{"formula": "intermetallic Ti3Ir2Pt", "sg": "P4/mmm", "case": "+2.4% biaxial strain parallel to (001), zero out-of-plane strain", "xc": "HISS+SOC", "N(E) within ~0.2 eV of E_F [states/eV per atom]": 0.545, "energy difference ΔE with respect to the unstrained lattice [meV atom⁻¹]": 29.52, "average in-plane stress (tensile positive) [GPa]": 12.60}
{"formula": "InHf4B2P", "sg": "P-6m2", "case": "lattice parameters set to Nb4InB2P values", "xc": "PBEsol", "N(E) within ~0.2 eV of E_F [states/eV per atom]": 0.426}
{"formula": "intermetallic FeRhPt4", "sg": "Amm2", "xc": "PBEsol", "N(E) within ~0.2 eV of E_F [states/eV per atom]": 1.228, "DOS spin polarization near E_F [%]": 16.73, "shear modulus (VRH average) [GPa]": 83.39, "Young's modulus (Voigt–Reuss–Hill average) [GPa]": 226.2, "largest local spin magnetic moment μ_spin [μB]": 3.198, "Hill-averaged Poisson ratio": 0.356}
{"formula": "intermetallic Zr2MoAu", "sg": "Fm-3m", "xc": "r²SCAN+D3(BJ)-ATM+SOC", "N(E) within ~0.2 eV of E_F [states/eV per atom]": 0.772, "mean magnitude of the group velocity on the Fermi surface [10⁵ m/s]": 4.001}